At the HISS level, La2 N4 W1(010) surface in Fddd, no. 70 (film 10.6 angstroms in thickness) shows an electron affinity χ of 2.5 eV.

At the PET-OMat-S (machine-learned potential) level, neutral antisite antimony on the indium sublattice (Sb_{In}) (site 3 of 5) in ordered InP₀.₄Sb₀.₆ in Cm, no. 8 (supercell size: 40 atoms, reference: pure elements) shows an E_f of 1.1 eV.

According to DFT (r2SCAN), the (010) surface of Ba2InPbP in P21/m (4.7 Å film) has an electron affinity χ of 1.9 eV.

At the TPSS level, a neutral indium interstitial (Inᵢ) in In2 Ru1 in P4/mmm, no. 123 (24-atom host supercell) shows a N(E) within ~0.4 eV of EF of 0.548 states/eV per atom.

At the HSEsol level, ordered In₀.₆Ga₀.₄P(010) surface in Imm2, no. 44 (film 10.1 angstroms in thickness) shows a calculated VBM–CBM gap of 1.7 eV.

According to hybrid DFT (HSE06), substitutional chlorine on the sulfur site (Cl_{S}) (site 2 of 4) in S6 Sn3 Te2 Zr1 in Cm, no. 8 (1 out of 12) has a N(E) within ~0.4 eV of EF of 0.154 states/eV per atom.

According to optB88-vdW, a neutral Nb vacancy in PdNb2S6 in C2/m (27-atom cell) has a N(E) within ~0.4 eV of EF of 0.258 states/eV per atom.

According to MEAM (force field), Co3 Fe3 Mn1 in R3m, no. 160 (remark: without LO-TO splitting) has a top zone-centre optical mode of 277 cm⁻¹.

According to DFT-PBEsol, Ba2 Ge6 Se1 Te7 in Cm, no. 8 has a crystal density of 5.910 g/cm³, an average nearest-neighbor distance ⟨dNN⟩ of 2.774 Å, an a-axis length of 8.669 Å, a cell parameter along the b axis of 8.497 Å, a lattice parameter c of 13.02 Å and an angle between the a and c axes of the conventional cell of 99.61 °.

At the hybrid DFT (HSE06) level, Al1 As2 In2 Sb1(010) surface in Cm, no. 8 (film 4.3 angstroms in thickness) shows an ionization energy of 5.5 eV.

At the DFT-PBEsol level, the (11-20) surface of MgCdSSe in P3m1 (10.4 Å film) shows an ionization energy of 6.2 eV.

At the DFT (r2SCAN) level, Au1 Sb1 Sn1 in F4̄3m, no. 216 shows an a-axis length of 6.791 Å.

According to DFT-PBEsol, substitutional silver on the germanium site (Ag_{Ge}) in L12 Fe₃Ge (Ag doping level: 12.5%) has a N(E) within ~0.4 eV of EF of 0.767 states/eV per atom, a spin polarization around the Fermi energy of -45.04 %, a total magnetic moment per cell of 52.82 Bohr magnetons and a maximum spin magnetic moment on a single atom of 2.283 Bohr magnetons.

According to DFT (LDA), Cu1 In1 Sn2 in P4/mmm, no. 123 has a N(E) within ~0.4 eV of EF of 0.424 states/eV per atom.

According to hybrid DFT (HSE06), As2 B4 P1 Sb1 in R3m, no. 160 has a calculated Eg^dir of 2.444 eV and a direction-averaged hole mass mh (harmonic mean) of 0.274 m_e.

According to hybrid DFT (HSE06), a neutral vacant gold site (Va_{Au}) in Au1 La1 S2 in Pmma, no. 51 (32-atom host supercell) has a calculated largest gap near EF of 0.946 eV and a calculated E_gap (HOMO-LUMO) of 0.000 eV.